First-principles data

* YTiN2 [C2/m]: DFT (PBEsol) volume 11.5 Å³/atom
* Ag3Sn [Pmm2]: HSE06 hybrid DFT (remark: doubtful: the k-mesh, or the interpolation on it, may be too coarse) D(E) averaged from about 0.2 eV below to about 0.2 eV above E_F 0.251 states/eV per atom